Formula; Space group; Case; Method; Result
Zr3Ti2O5; #12; -; PBEsol+DMFT; "maximum long-time d-shell magnetic moment in the paramagnetic phase 0.212 μ_B; maximum instantaneous local moment of a d shell 1.463 μ_B; effective mass enhancement 1.263"
VCr2AlB4; #47; point defect Mn_{Cr}, 1 of 8 replaced; PBEsol+DMFT; "maximum long-time d-shell magnetic moment in the paramagnetic phase 0.263 μ_B; maximum instantaneous local moment of a d shell 1.904 μ_B"
Ti5Se4; #87; point defect Pt_{Ti} (12-fold site), 1 of 15 replaced; PBEsol+DMFT; "maximum long-time d-shell magnetic moment in the paramagnetic phase 0.239 μ_B; maximum instantaneous local moment of a d shell 1.641 μ_B"
Mn4CrSe8; #166; point defect Ge_{Mn} (site 1 of 2), 1 of 8 replaced; PBEsol+DMFT; "maximum long-time d-shell magnetic moment in the paramagnetic phase 4.361 μ_B; maximum instantaneous local moment of a d shell 4.421 μ_B"
Ti2Fe3Sb2; R3m; neutral H interstitial, 28-atom cell; PBEsol+DMFT; "maximum long-time d-shell magnetic moment in the paramagnetic phase 0.476 μ_B; maximum instantaneous local moment of a d shell 1.639 μ_B"
Rb2FeI4; #4; -; PBEsol+DMFT; "maximum long-time d-shell magnetic moment in the paramagnetic phase 3.875 μ_B; maximum instantaneous local moment of a d shell 3.893 μ_B"
WTiSi2C4; #156; -; PBEsol+DMFT; "maximum long-time d-shell magnetic moment in the paramagnetic phase 0.094 μ_B; maximum instantaneous local moment of a d shell 1.465 μ_B"
RuCo3CuAl3; #99; -; PBEsol+DMFT; "maximum long-time d-shell magnetic moment in the paramagnetic phase 1.229 μ_B; maximum instantaneous local moment of a d shell 1.717 μ_B"
Co2NiAg(110) slab; #99; d_slab = 5.5 Å; PBEsol+DMFT; "maximum long-time d-shell magnetic moment in the paramagnetic phase 1.538 μ_B; maximum instantaneous local moment of a d shell 1.841 μ_B; effective mass enhancement 3.866"
MgTi4O8; #216; -; PBEsol+DMFT; "maximum long-time d-shell magnetic moment in the paramagnetic phase 0.192 μ_B; maximum instantaneous local moment of a d shell 1.258 μ_B; effective mass enhancement 1.402"
CaCo2P2; -; thin film exposing the (100) face, ca. 8 Å thick, in the ordered crystal's own setting, outermost Ca sites occupied by Ba; PBEsol+DMFT; "maximum long-time d-shell magnetic moment in the paramagnetic phase 0.260 μ_B; maximum instantaneous local moment of a d shell 1.407 μ_B; effective mass enhancement 1.346"
Fe3Pt2Ni2; #2; -; PBEsol+DMFT; "maximum long-time d-shell magnetic moment in the paramagnetic phase 2.334 μ_B; maximum instantaneous local moment of a d shell 2.665 μ_B"
ZrNbTiGe2; Cmmm; -; PBEsol+DMFT; "maximum long-time d-shell magnetic moment in the paramagnetic phase 0.190 μ_B; maximum instantaneous local moment of a d shell 1.743 μ_B; effective mass enhancement 1.121"
BaFeCoP2; I-4m2; (100) surface, 7.4 Å film; PBEsol+DMFT; "maximum long-time d-shell magnetic moment in the paramagnetic phase 1.461 μ_B; maximum instantaneous local moment of a d shell 2.079 μ_B; effective mass enhancement 2.698"
FeCoSi; #62; -; PBEsol+DMFT; "maximum long-time d-shell magnetic moment in the paramagnetic phase 0.788 μ_B; maximum instantaneous local moment of a d shell 1.855 μ_B; effective mass enhancement 1.808"
Fe2NiZnN; P4/mmm; neutral Ni vacancy, 30-atom cell; PBEsol+DMFT; "maximum long-time d-shell magnetic moment in the paramagnetic phase 1.714 μ_B; maximum instantaneous local moment of a d shell 2.288 μ_B"
Co2Hf3Ge4(010) slab; #12; d_slab = 4.0 Å; PBEsol+DMFT; "maximum long-time d-shell magnetic moment in the paramagnetic phase 0.305 μ_B; maximum instantaneous local moment of a d shell 1.456 μ_B; effective mass enhancement 1.286"
SrRuAgP; #129; -; PBEsol+DMFT; "maximum long-time d-shell magnetic moment in the paramagnetic phase 0.046 μ_B; maximum instantaneous local moment of a d shell 1.417 μ_B"
VPt3S8; #164; point defect Rh_{Pt} (site 1 of 2), 1 of 9 replaced; PBEsol+DMFT; "maximum long-time d-shell magnetic moment in the paramagnetic phase 1.130 μ_B; maximum instantaneous local moment of a d shell 2.007 μ_B"
CrPdAs(010) slab; #62; d_slab = 5.7 Å; PBEsol+DMFT; "maximum long-time d-shell magnetic moment in the paramagnetic phase 4.334 μ_B; maximum instantaneous local moment of a d shell 4.422 μ_B"
Ti3AuN; #63; -; PBEsol+DMFT; "maximum long-time d-shell magnetic moment in the paramagnetic phase 0.147 μ_B; maximum instantaneous local moment of a d shell 1.606 μ_B"
Cu2MnGaSe4; I-42m; Zn substituting for Ga, 1 in 4; PBEsol+DMFT; "maximum long-time d-shell magnetic moment in the paramagnetic phase 4.214 μ_B; maximum instantaneous local moment of a d shell 4.293 μ_B"
LaCo4B; P6/mmm; Gd substituting for La (18-fold site), 1 in 6; PBEsol+DMFT; "maximum long-time d-shell magnetic moment in the paramagnetic phase 1.098 μ_B; maximum instantaneous local moment of a d shell 1.682 μ_B"
W2CrS4Se2; P3m1; neutral S vacancy (site 3 of 4), 36-atom cell; PBEsol+DMFT; "maximum long-time d-shell magnetic moment in the paramagnetic phase 0.116 μ_B; maximum instantaneous local moment of a d shell 2.060 μ_B"